DFT results

Q: What does binary-encounter-Bethe (BEB) theory on Hartree-Fock orbitals with an ωB97M-V threshold give for gaseous SF (name: sulfur monofluoride) (remark: not checked against measurements)?
A: The Maxwellian electron-impact ionization rate coefficient at Te = 2 eV is 9.4e-17 m³/s, the Maxwellian electron-impact ionization rate coefficient at Te = 3 eV is 7.8e-16 m³/s, the Maxwellian electron-impact ionization rate coefficient at Te = 5 eV is 5e-15 m³/s and the Maxwellian electron-impact ionization rate coefficient at Te = 10 eV is 2.6e-14 m³/s.

Q: What does binary-encounter-Bethe (BEB) theory on Hartree-Fock orbitals with an ωB97M-V threshold give for gaseous EtCHO (name: propanal) (remark: not checked against measurements)?
A: The Maxwellian electron-impact ionization rate coefficient at Te = 2 eV is 1.2e-16 m³/s, the Maxwellian electron-impact ionization rate coefficient at Te = 3 eV is 1.1e-15 m³/s, the Maxwellian electron-impact ionization rate coefficient at Te = 5 eV is 8.2e-15 m³/s and the Maxwellian electron-impact ionization rate coefficient at Te = 10 eV is 5e-14 m³/s.

Task: estimate the binary-encounter-Bethe (BEB) theory on Hartree-Fock orbitals with an ωB97M-V threshold result for gaseous OsMe3 (name: trimethylosmium) (remark: not checked against measurements; Hartree-Fock's electronic state may differ from DFT's).
Answer: Maxwellian electron-impact ionization rate coefficient at Te = 2 eV 8.3e-16 m³/s, Maxwellian electron-impact ionization rate coefficient at Te = 3 eV 5e-15 m³/s, Maxwellian electron-impact ionization rate coefficient at Te = 5 eV 2.7e-14 m³/s and Maxwellian electron-impact ionization rate coefficient at Te = 10 eV 1.2e-13 m³/s

Task: estimate the binary-encounter-Bethe (BEB) theory on Hartree-Fock orbitals with an ωB97M-V threshold result for gaseous FeH2(CO)4 (name: tetracarbonyldihydridoiron) (remark: not checked against measurements; Hartree-Fock's electronic state may differ from DFT's).
Answer: Maxwellian electron-impact ionization rate coefficient at Te = 2 eV 2.2e-16 m³/s, Maxwellian electron-impact ionization rate coefficient at Te = 3 eV 1.7e-15 m³/s, Maxwellian electron-impact ionization rate coefficient at Te = 5 eV 1.2e-14 m³/s and Maxwellian electron-impact ionization rate coefficient at Te = 10 eV 7e-14 m³/s

Task: estimate the binary-encounter-Bethe (BEB) theory on Hartree-Fock orbitals with an ωB97M-V threshold result for gaseous AlEtCl2 (name: dichloro(ethyl)aluminium) (remark: not checked against measurements).
Answer: Maxwellian electron-impact ionization rate coefficient at Te = 2 eV 2.1e-16 m³/s, Maxwellian electron-impact ionization rate coefficient at Te = 3 eV 2.2e-15 m³/s, Maxwellian electron-impact ionization rate coefficient at Te = 5 eV 1.7e-14 m³/s and Maxwellian electron-impact ionization rate coefficient at Te = 10 eV 9.5e-14 m³/s

Task: estimate the binary-encounter-Bethe (BEB) theory on Hartree-Fock orbitals with an ωB97M-V threshold result for gaseous Sn(CH2Ph)Cl3 (name: (benzyl)trichlorotin) (remark: not checked against measurements).
Answer: Maxwellian electron-impact ionization rate coefficient at Te = 2 eV 6.3e-16 m³/s, Maxwellian electron-impact ionization rate coefficient at Te = 3 eV 5.1e-15 m³/s, Maxwellian electron-impact ionization rate coefficient at Te = 5 eV 3.4e-14 m³/s and Maxwellian electron-impact ionization rate coefficient at Te = 10 eV 1.8e-13 m³/s

Task: estimate the binary-encounter-Bethe (BEB) theory on Hartree-Fock orbitals with an ωB97M-V threshold result for gaseous Sr(O2CH)2 (name: bis(formato)strontium) (remark: not checked against measurements).
Answer: Maxwellian electron-impact ionization rate coefficient at Te = 2 eV 1.7e-16 m³/s, Maxwellian electron-impact ionization rate coefficient at Te = 3 eV 1.6e-15 m³/s, Maxwellian electron-impact ionization rate coefficient at Te = 5 eV 1.2e-14 m³/s and Maxwellian electron-impact ionization rate coefficient at Te = 10 eV 6.7e-14 m³/s

Task: estimate the binary-encounter-Bethe (BEB) theory on Hartree-Fock orbitals with an ωB97M-V threshold result for gaseous SnMe(NMe2) (name: (dimethylamido)(methyl)tin) (remark: not checked against measurements).
Answer: Maxwellian electron-impact ionization rate coefficient at Te = 2 eV 8.7e-16 m³/s, Maxwellian electron-impact ionization rate coefficient at Te = 3 eV 5.2e-15 m³/s, Maxwellian electron-impact ionization rate coefficient at Te = 5 eV 2.7e-14 m³/s and Maxwellian electron-impact ionization rate coefficient at Te = 10 eV 1.2e-13 m³/s

Task: estimate the binary-encounter-Bethe (BEB) theory on Hartree-Fock orbitals with an ωB97M-V threshold result for gaseous Sn(dmamp)2 (name: bis(1-dimethylamino-2-methyl-2-propoxo)tin) (remark: not checked against measurements).
Answer: Maxwellian electron-impact ionization rate coefficient at Te = 2 eV 1.4e-15 m³/s, Maxwellian electron-impact ionization rate coefficient at Te = 3 eV 8.7e-15 m³/s, Maxwellian electron-impact ionization rate coefficient at Te = 5 eV 5.2e-14 m³/s and Maxwellian electron-impact ionization rate coefficient at Te = 10 eV 2.8e-13 m³/s

Task: estimate the binary-encounter-Bethe (BEB) theory on Hartree-Fock orbitals with an ωB97M-V threshold result for gaseous YCl3(C2H4) (name: trichloro(ethylene)yttrium) (remark: not checked against measurements; Hartree-Fock's electronic state may differ from DFT's).
Answer: Maxwellian electron-impact ionization rate coefficient at Te = 2 eV 2.9e-16 m³/s, Maxwellian electron-impact ionization rate coefficient at Te = 3 eV 3e-15 m³/s, Maxwellian electron-impact ionization rate coefficient at Te = 5 eV 2.2e-14 m³/s and Maxwellian electron-impact ionization rate coefficient at Te = 10 eV 1.2e-13 m³/s

Q: What does binary-encounter-Bethe (BEB) theory on Hartree-Fock orbitals with an ωB97M-V threshold give for gaseous ZnCpMe (name: (cyclopentadienyl)(methyl)zinc) (remark: not checked against measurements)?
A: The Maxwellian electron-impact ionization rate coefficient at Te = 2 eV is 7.1e-16 m³/s, the Maxwellian electron-impact ionization rate coefficient at Te = 3 eV is 4.5e-15 m³/s, the Maxwellian electron-impact ionization rate coefficient at Te = 5 eV is 2.5e-14 m³/s and the Maxwellian electron-impact ionization rate coefficient at Te = 10 eV is 1.2e-13 m³/s.

Task: estimate the binary-encounter-Bethe (BEB) theory on Hartree-Fock orbitals with an ωB97M-V threshold result for gaseous AlHEt2 (name: diethylhydridoaluminium) (remark: not checked against measurements).
Answer: Maxwellian electron-impact ionization rate coefficient at Te = 2 eV 3.7e-16 m³/s, Maxwellian electron-impact ionization rate coefficient at Te = 3 eV 3e-15 m³/s, Maxwellian electron-impact ionization rate coefficient at Te = 5 eV 2e-14 m³/s and Maxwellian electron-impact ionization rate coefficient at Te = 10 eV 1.1e-13 m³/s

Q: What does binary-encounter-Bethe (BEB) theory on Hartree-Fock orbitals with an ωB97M-V threshold give for gaseous SnMe3(NCO) (name: (isocyanato)trimethyltin) (remark: not checked against measurements)?
A: The Maxwellian electron-impact ionization rate coefficient at Te = 2 eV is 2.7e-16 m³/s, the Maxwellian electron-impact ionization rate coefficient at Te = 3 eV is 2.4e-15 m³/s, the Maxwellian electron-impact ionization rate coefficient at Te = 5 eV is 1.8e-14 m³/s and the Maxwellian electron-impact ionization rate coefficient at Te = 10 eV is 1e-13 m³/s.

Task: estimate the binary-encounter-Bethe (BEB) theory on Hartree-Fock orbitals with an ωB97M-V threshold result for gaseous WF5Cl (name: chloropentafluorotungsten) (remark: not checked against measurements; Hartree-Fock's electronic state may differ from DFT's).
Answer: Maxwellian electron-impact ionization rate coefficient at Te = 2 eV 4.3e-17 m³/s, Maxwellian electron-impact ionization rate coefficient at Te = 3 eV 5.6e-16 m³/s, Maxwellian electron-impact ionization rate coefficient at Te = 5 eV 5.6e-15 m³/s and Maxwellian electron-impact ionization rate coefficient at Te = 10 eV 4.3e-14 m³/s

Q: What does binary-encounter-Bethe (BEB) theory on Hartree-Fock orbitals with an ωB97M-V threshold give for gaseous InMe2(NMe2) (name: (dimethylamido)dimethylindium) (remark: not checked against measurements)?
A: The Maxwellian electron-impact ionization rate coefficient at Te = 2 eV is 8e-16 m³/s, the Maxwellian electron-impact ionization rate coefficient at Te = 3 eV is 4.8e-15 m³/s, the Maxwellian electron-impact ionization rate coefficient at Te = 5 eV is 2.7e-14 m³/s and the Maxwellian electron-impact ionization rate coefficient at Te = 10 eV is 1.3e-13 m³/s.

Q: What does binary-encounter-Bethe (BEB) theory on Hartree-Fock orbitals with an ωB97M-V threshold give for gaseous GaCl2(SMe) (name: dichloro(methanethiolato)gallium) (remark: not checked against measurements)?
A: The Maxwellian electron-impact ionization rate coefficient at Te = 2 eV is 3.1e-16 m³/s, the Maxwellian electron-impact ionization rate coefficient at Te = 3 eV is 2.8e-15 m³/s, the Maxwellian electron-impact ionization rate coefficient at Te = 5 eV is 1.9e-14 m³/s and the Maxwellian electron-impact ionization rate coefficient at Te = 10 eV is 1e-13 m³/s.

Task: estimate the binary-encounter-Bethe (BEB) theory on Hartree-Fock orbitals with an ωB97M-V threshold result for gaseous Bi(vinyl)2 (name: divinylbismuth) (remark: not checked against measurements).
Answer: Maxwellian electron-impact ionization rate coefficient at Te = 2 eV 1.1e-15 m³/s, Maxwellian electron-impact ionization rate coefficient at Te = 3 eV 6.1e-15 m³/s, Maxwellian electron-impact ionization rate coefficient at Te = 5 eV 3e-14 m³/s and Maxwellian electron-impact ionization rate coefficient at Te = 10 eV 1.2e-13 m³/s

Q: What does binary-encounter-Bethe (BEB) theory on Hartree-Fock orbitals with an ωB97M-V threshold give for gaseous IrS3 (name: iridium trisulfide) (remark: not checked against measurements; its ionization threshold is unsure; Hartree-Fock's electronic state may differ from DFT's; spin-contaminated)?
A: The Maxwellian electron-impact ionization rate coefficient at Te = 2 eV is 4.9e-16 m³/s, the Maxwellian electron-impact ionization rate coefficient at Te = 3 eV is 3.8e-15 m³/s, the Maxwellian electron-impact ionization rate coefficient at Te = 5 eV is 2.4e-14 m³/s and the Maxwellian electron-impact ionization rate coefficient at Te = 10 eV is 1.1e-13 m³/s.

Task: estimate the binary-encounter-Bethe (BEB) theory on Hartree-Fock orbitals with an ωB97M-V threshold result for gaseous ZrF4(SMe2) (name: (dimethyl sulfide)tetrafluorozirconium) (remark: not checked against measurements; Hartree-Fock's electronic state may differ from DFT's).
Answer: Maxwellian electron-impact ionization rate coefficient at Te = 2 eV 1.5e-16 m³/s, Maxwellian electron-impact ionization rate coefficient at Te = 3 eV 1.4e-15 m³/s, Maxwellian electron-impact ionization rate coefficient at Te = 5 eV 1.2e-14 m³/s and Maxwellian electron-impact ionization rate coefficient at Te = 10 eV 7.6e-14 m³/s

Q: What does binary-encounter-Bethe (BEB) theory on Hartree-Fock orbitals with an ωB97M-V threshold give for gaseous AlCl3(AsH3) (name: (arsine)trichloroaluminium) (remark: not checked against measurements)?
A: The Maxwellian electron-impact ionization rate coefficient at Te = 2 eV is 2.6e-16 m³/s, the Maxwellian electron-impact ionization rate coefficient at Te = 3 eV is 2.7e-15 m³/s, the Maxwellian electron-impact ionization rate coefficient at Te = 5 eV is 2.1e-14 m³/s and the Maxwellian electron-impact ionization rate coefficient at Te = 10 eV is 1.1e-13 m³/s.

Task: estimate the binary-encounter-Bethe (BEB) theory on Hartree-Fock orbitals with an ωB97M-V threshold result for gaseous ZrCl3(OSiH3) (name: trichloro(siloxo)zirconium) (remark: not checked against measurements; Hartree-Fock's electronic state may differ from DFT's).
Answer: Maxwellian electron-impact ionization rate coefficient at Te = 2 eV 1.9e-16 m³/s, Maxwellian electron-impact ionization rate coefficient at Te = 3 eV 2.3e-15 m³/s, Maxwellian electron-impact ionization rate coefficient at Te = 5 eV 1.9e-14 m³/s and Maxwellian electron-impact ionization rate coefficient at Te = 10 eV 1.1e-13 m³/s

Task: estimate the binary-encounter-Bethe (BEB) theory on Hartree-Fock orbitals with an ωB97M-V threshold result for gaseous MnH (name: manganese monohydride) (remark: not checked against measurements; Hartree-Fock's electronic state may differ from DFT's; a ground state's spin is unsure).
Answer: Maxwellian electron-impact ionization rate coefficient at Te = 2 eV 8e-16 m³/s, Maxwellian electron-impact ionization rate coefficient at Te = 3 eV 3.7e-15 m³/s, Maxwellian electron-impact ionization rate coefficient at Te = 5 eV 1.5e-14 m³/s and Maxwellian electron-impact ionization rate coefficient at Te = 10 eV 5.1e-14 m³/s

Q: What does binary-encounter-Bethe (BEB) theory on Hartree-Fock orbitals with an ωB97M-V threshold give for gaseous AlH2(OMe) (name: dihydrido(methoxo)aluminium) (remark: not checked against measurements)?
A: The Maxwellian electron-impact ionization rate coefficient at Te = 2 eV is 1.6e-16 m³/s, the Maxwellian electron-impact ionization rate coefficient at Te = 3 eV is 1.4e-15 m³/s, the Maxwellian electron-impact ionization rate coefficient at Te = 5 eV is 1e-14 m³/s and the Maxwellian electron-impact ionization rate coefficient at Te = 10 eV is 5.4e-14 m³/s.

Task: estimate the binary-encounter-Bethe (BEB) theory on Hartree-Fock orbitals with an ωB97M-V threshold result for gaseous Ta(CF3)Cl4 (name: tetrachloro(trifluoromethyl)tantalum) (remark: not checked against measurements; Hartree-Fock's electronic state may differ from DFT's).
Answer: Maxwellian electron-impact ionization rate coefficient at Te = 2 eV 1.5e-16 m³/s, Maxwellian electron-impact ionization rate coefficient at Te = 3 eV 1.8e-15 m³/s, Maxwellian electron-impact ionization rate coefficient at Te = 5 eV 1.6e-14 m³/s and Maxwellian electron-impact ionization rate coefficient at Te = 10 eV 1e-13 m³/s